According to rev-vdW-DF2, the reaction Ru(chd)(CO)2* → Ru(CO)2* + chd* on Al/Ru-terminated RuAl(110) (chd: 1,3-cyclohexadiene) (remark: DFT didn't follow the whole path) has a Ru-C distance in the transition state (breaking bond) of 2.20 Å, a magnitude of the transition state's imaginary frequency (rigid slab) of 59 cm-1, a net Bader charge on the adsorbate in the transition state of -1.22 e and a zero-point correction to the forward barrier of -0.10 eV.